According to r2SCAN+rVV10, tetragonal RuO2 (110) deposited on orthorhombic CaTi2O4 (001) has a work of separation of 2.42 J/m², a shortest distance across of 2.17 Å and a contact potential of 2.81 eV.

According to r2SCAN+rVV10 with HSE06 band edges, the orthorhombic La2TiO5 (001)/cubic SrTiO3 (110) heterointerface has a valence offset (film less substrate) of -0.539 eV and a conduction offset (film less substrate) of 1.22 eV.

At the r2SCAN+rVV10 level, tetragonal Mo5Si3 (100) deposited on orthorhombic NiSi (001) shows a work of separation of 4.11 J/m², a shortest distance across of 2.42 Å and a contact potential of -0.171 eV.

At the r2SCAN with HSE06 band edges level, the Be/Ga2AsP (001) interface (remark: this method failed a lab check: a barrier's change between two contacts on one III–V crystal; this method failed a lab check: a barrier's change between two nitrides or other such compounds on Si or Ge) shows an electron barrier of 0.930 eV and a hole barrier of 0.878 eV.

At the r2SCAN+rVV10 level, cubic Li (111) deposited on monoclinic MoO2 (10-1), fit 3 shows a work of separation of 3.21 J/m², a shortest distance across of 1.80 Å and a contact potential of -1.90 eV.

According to r2SCAN+rVV10, cubic Pd (100) deposited on orthorhombic InGaN2 (010) [wurtzite (10-10)], fit 2 has a shortest distance across of 2.05 Å and an interface dipole of 0.417 eV.

According to r2SCAN+rVV10, Pnma Co2Si(100) on Im-3m Fe(110) has a shortest distance across of 2.22 Å and a contact potential of -0.606 eV.

According to r2SCAN+rVV10, hexagonal Re (0001) deposited on tetragonal CaCrO4 (100) has a shortest distance across of 1.96 Å and an interface dipole of -0.0269 eV.

According to r2SCAN+rVV10, orthorhombic PdGe (011) deposited on orthorhombic BiTaO4 (010) has a shortest distance across of 1.81 Å and an interface dipole of 1.53 eV.

According to r2SCAN+rVV10, rhombohedral RbHoS2 (10-14) deposited on tetragonal ZrSiO4 (110) has a work of separation of 0.457 J/m², a shortest distance across of 2.41 Å and an interface dipole of -0.907 eV.

At the r2SCAN+rVV10 level, tetragonal Sr4As2O (101) deposited on tetragonal SnO2 (101), fit 2 shows a work of separation of 1.65 J/m², a shortest distance across of 2.39 Å and an interface dipole of -2.92 eV.

According to an estimate of the branch point (r2SCAN), BeCdS2 in I-42d has a height of the branch point above the valence-band top of 1.63 eV.

At the DFT (r2SCAN) level, ordered Ba0.125Sr0.875TiO3 in Pm-3m shows a formation energy of -3.44 eV per atom.

At the r2SCAN+rVV10 with HSE06 band edges level, the W (110)/ML MoSi2N4 contact (remark: this method failed a lab check: a barrier's change between two contacts, against spectra) shows an electron barrier of 0.460 eV and a hole barrier of 1.92 eV.

At the r2SCAN+rVV10 level, monoclinic Cu2SiS3 (010) deposited on cubic Cu2O (110), fit 2 shows a work of separation of 1.04 J/m², a shortest distance across of 1.62 Å and an interface dipole of 0.247 eV.

At the r2SCAN+rVV10 level, I4/mmm VNi3(001) on P4/nmm NaMgAs(001) (remark: this method failed a lab check: work of separation) shows a work of separation of 0.883 J/m².